Computed values

rev-vdW-DF2 predicts that the elementary step N2H4* → NH2NH* + H* on F-covered Rh(111) with 11.9 preadsorbed F atoms per nm² (lateral cell area: 1.01 nm²) (remark: this method missed its lab check on clean surfaces' barriers; a lower path, on which other bonds change too, may exist) has a barrier height from the adsorbed reactant to the transition state of 2.41 eV, a reverse activation energy relative to the separately adsorbed products of 1.22 eV and an ETS(covered) − ETS(clean), both relative to the gas phase of -0.12 eV.

r²SCAN+rVV10//rev-vdW-DF2 gives the elementary step CH3OH* → CH2OH* + H* on Cl-covered Ir(111) with 7.8 preadsorbed Cl atoms per nm² (lateral cell area: 1.03 nm²) (remark: the same calculation in rev-vdW-DF2 missed its lab check on clean surfaces' barriers; the layer rearranges into a higher form than its reference, and a lower one may exist; the barrier may be too high, as the path starts above the reactants' lowest state; the search may have missed a lower arrangement of the layer) a barrier height from the adsorbed reactant to the transition state of 1.16 eV and a reverse activation energy relative to the separately adsorbed products of 0.58 eV.

optB88-vdW//rev-vdW-DF2 gives the reaction SiH3SiH* → SiH3* + SiH* on Ni/Si-terminated NiSi(010) (axes b < a < c) (remark: the same calculation in rev-vdW-DF2 missed its lab check; the saddle has no imaginary mode on a rigid slab; the saddle is mainly another motion than the bond's breaking) a barrier height from the adsorbed reactant to the transition state of 0.43 eV.

RPBE//rev-vdW-DF2 predicts that the reaction Ru(dmbd)(CO)3* → Ru(dmbd)(CO)2* + CO* on Al-terminated RuAl(100) precovered with 6.2 CH3 per nm² (1.61 nm² cell, dmbd: 2,3-dimethylbutadiene) (remark: the barrier may be too high, as the path starts above the reactants' lowest state; a lower path may have been missed; DFT didn't follow the whole path; the reactant is unbound in this method, so this means little) has a barrier height from the adsorbed reactant to the transition state of 2.87 eV.

rev-vdW-DF2 gives the elementary step MoO2I2* → MoOI2* + O* on I-covered Mo(321) with 5.4 preadsorbed I atoms per nm² (lateral cell area: 1.11 nm²) (remark: this method missed its lab check on clean surfaces' barriers; the layer rearranges into a higher form than its reference, and a lower one may exist; the barrier may be far too high, as the path may not begin at the reactant's lowest pose) a barrier height from the adsorbed reactant to the transition state of 0.79 eV.

rev-vdW-DF2 predicts that the reaction Ru(CH2CHCHCH2)(PhEt)* → Ru(CH2CHCHCH2)* + PhEt* on Ru(0001) precovered with 0.6 PhEt per nm² (1.59 nm² cell, PhEt: ethylbenzene) (remark: this method missed its lab check on clean surfaces' barriers; a bond is so stretched that an adsorbate may be little more than its pieces; the top lies below the separated reactants or products) has a barrier height from the adsorbed reactant to the transition state of -0.08 eV.

rev-vdW-DF2 gives the reaction Hf(MeCp)(NH3)* → Hf(MeCp)* + NH3* on Hf/N-terminated HfN(100) (remark: this method missed its lab check) a barrier height from the adsorbed reactant to the transition state of 0.77 eV.

rev-vdW-DF2 gives *COOH → *CO + *OH on the Al-terminated (100) facet of NiAl (remark: this method missed its lab check) a barrier height from the adsorbed reactant to the transition state of 0.64 eV.

optB88-vdW//rev-vdW-DF2 gives SiH2I2* → SiH2I* + I* on the Si-terminated CoSi2(111) surface with 3.6 CO/nm² preadsorbed (lateral cell area: 1.12 nm²) (remark: the same calculation in rev-vdW-DF2 missed its lab check on clean surfaces' barriers) a barrier height from the adsorbed reactant to the transition state of 0.49 eV, a reverse activation energy relative to the separately adsorbed products of 1.00 eV and an ETS(covered) − ETS(clean), both relative to the gas phase of -0.08 eV.

r²SCAN+rVV10//rev-vdW-DF2 gives dissociation of adsorbed Al(N(CH3)2)2(Cp) into Al(N(CH3)2)(Cp) and N(CH3)2, both adsorbed, on Al-terminated Ni2Al3(10-11) (remark: the same calculation in rev-vdW-DF2 missed its lab check; an adsorbate's ring lies on the surface, and has nearly left its metal) a barrier height from the adsorbed reactant to the transition state of 0.99 eV.